crystal & symmetry & system & method & mean nearest-neighbour distance [Å] & film thickness (nucleus to nucleus) [Å] & minimum interatomic distance [Å] \\
\hline
CdMgSTe & R3m & (112̄0) facet, 6.5 Å film & DFT (PBEsol) & 2.504 & 4.960 & 2.369 \\